Calculated properties

Formula  Case  Method  Remark  Infrared band strength per cell for out-of-plane polarisation [km/mol]
SiO2(101) (α-cristobalite, 4.9 single silanols/nm²)  band of the O-H stretch of hydrogen-bonded OH bonded to Si (2 modes per cell) at the reacting site before the step B-O-H* + HfCl4 → B-O-HfCl3* + HCl (earlier: BCl3 binds at O-H and loses Cl as HCl, then H2O replaces the grafted group's Cl with OH, releasing HCl (twice)), 1.6 nm² cell  r²SCAN+rVV10  not checked against measurements  150